| formula | system | theory | remark | adsorption energy before reaction (negative if bound) [eV] | reaction energy (from the separated reactants to the separated products) [eV] | reaction energy (from the separated reactants to the adsorbed products, before desorption) [eV] | desorption energy of the gaseous product [eV] |
|---|---|---|---|---|---|---|---|
| mono-H diamond(100)-(2×1), one H per dimer atom | etch step (*C)2(*CH)CH + OH(g) → (*C)2(*CH)C• + H2O(g) (OH• taking H), 1.01 nm² cell | r2SCAN+rVV10 | not checked against measurements | -0.33 | -0.69 | -1.04 | 0.35 |